Q: What does r2SCAN-D4//ωB97X-D3(BJ) give for gaseous Mo(OHCH2O)(OH)I2 (remark: the singlet is spin-contaminated, so the true gap may be twice this)?
A: The energy of the singlet relative to the triplet is 42.7 kJ/mol.

Task: estimate the ωB97M-V//ωB97X-D3(BJ) result for gaseous Ni(EtCp)2 (remark: the singlet is spin-contaminated, so the true gap may be twice this).
Answer: energy of the singlet relative to the triplet 42.8 kJ/mol

Q: What does PW6B95-D3(BJ)//ωB97X-D3(BJ) give for gaseous Mo(CH3CH(CH3)O)Cl3 (remark: the singlet is spin-contaminated, so the true gap may be twice this)?
A: The energy of the singlet relative to the triplet is 31.9 kJ/mol.

Q: What does PW6B95-D3(BJ)//ωB97X-D3(BJ) give for gaseous MoOI2 (remark: the singlet is spin-contaminated, so the true gap may be twice this)?
A: The energy of the singlet relative to the triplet is 25.4 kJ/mol.

Q: What does ωB97M(2)//PBE0-D3(BJ) give for gaseous Co(acac)(C4H6) (C4H6: butadiene, acac: acetylacetonato) (remark: a ground state's spin is unsure)?
A: The energy of the singlet relative to the triplet is -80.0 kJ/mol.

Task: estimate the PBE0-D3(BJ)//ωB97X-D3(BJ) result for gaseous Ru(SiH3)Cl3 (remark: a species has a lower, rearranged form).
Answer: energy of the singlet relative to the triplet 10.0 kJ/mol

Task: estimate the ωB97M-V//PBE0-D3(BJ) result for gaseous [W(OMe)5]2 (remark: a ground state's spin is unsure).
Answer: energy of the singlet relative to the triplet 0.8 kJ/mol

Task: estimate the r2SCAN-D4//ωB97X-D3(BJ) result for gaseous Mo(SiH3O)2I2 (remark: the singlet is spin-contaminated, so the true gap may be twice this).
Answer: energy of the singlet relative to the triplet 37.2 kJ/mol

Task: estimate the r2SCAN-D4//ωB97X-D3(BJ) result for gaseous Co(CH3O)(CO)2 (remark: the singlet is spin-contaminated, so the true gap may be twice this).
Answer: energy of the singlet relative to the triplet 15.3 kJ/mol

Task: estimate the r2SCAN-D4//ωB97X-D3(BJ) result for gaseous WCp2 (remark: the singlet is spin-contaminated, so the true gap may be twice this; strong spin-orbit coupling is left out).
Answer: energy of the singlet relative to the triplet 18.8 kJ/mol

Q: What does r2SCAN-D4//ωB97X-D3(BJ) give for gaseous Ni(SiH3)Cl (remark: the singlet is spin-contaminated, so the true gap may be twice this)?
A: The energy of the singlet relative to the triplet is 14.9 kJ/mol.

Q: What does ωB97M-V//ωB97X-D3(BJ) give for gaseous MoH(N(CH3)2)3?
A: The energy of the singlet relative to the triplet is 5.2 kJ/mol.

Task: estimate the r2SCAN-D4//ωB97X-D3(BJ) result for gaseous Rh(CH3)Cl2.
Answer: energy of the singlet relative to the triplet 26.4 kJ/mol

Task: estimate the ωB97M-V//PBE0-D3(BJ) result for gaseous Co(acac)(C2H4)2 (acac: acetylacetonato) (remark: a ground state's spin is unsure).
Answer: energy of the singlet relative to the triplet 40.5 kJ/mol

Q: What does ωB97M-V//ωB97X-D3(BJ) give for gaseous IrO(acac) (acac: acetylacetonate) (remark: the singlet is spin-contaminated, so the true gap may be twice this; strong spin-orbit coupling is left out)?
A: The energy of the singlet relative to the triplet is 3.5 kJ/mol.

Q: What does ωB97M-V//ωB97X-D3(BJ) give for gaseous CuH(CH3)Cl (remark: the singlet is spin-contaminated, so the true gap may be twice this; a species has a lower, rearranged form)?
A: The energy of the singlet relative to the triplet is 12.4 kJ/mol.